NaPdO2 [C2/m], double counting: following, kelvin: 600 / PBEsol+DMFT at 600 K, paramagnetic / energy gap from paramagnetic DMFT 0.9 eV / maximum persistent local moment μ_loc (one Cartesian component, paramagnetic DMFT) 0.8 μB / largest equal-time local moment ⟨m_z²⟩^(1/2) from dynamical mean-field theory (DMFT) 1.20 μB
TlCr2V3S8 [Cm] / DFT (r2SCAN) / magnetic moment per atom 0.29 μB per atom